Compound & Symmetry & Case & Theory & Density of electronic states g(E) within roughly 0.4 eV on either side of the Fermi level [states/eV per atom] \\
\hline
PtSe2 & R-3m & Bi on the Pt site (BiPt), 1 in 8 & rVV10 & 0.263 \\